Calculated properties

Crystal, Space group, Functional, Remark, Energy of mixing from NbPtCu4 and NbPtNi4 in the F-43m structure [meV/atom]
NbPtCu2Ni2, Imm2, r2SCAN+rVV10, doubtful: it includes the strain energy of another functional's geometry, 2.182